DFT results

| compound | space group | method | average volume per atom [Å³ per atom] |
|---|---|---|---|
| rhombohedral Fe5IrSi2 | R3m, #160 | DFT (r2SCAN) | 11.7 |